DFT results

| Formula | Method | Stable charge state at midgap Fermi level [e] | Upper limit of the stable charge-state range [e] | Lowest stable charge state [e] |
|---|---|---|---|---|
| Mo substituting for N in free-standing single-layer h-BN | hybrid DFT (HSE06) | 0.00 | 1 | -1 |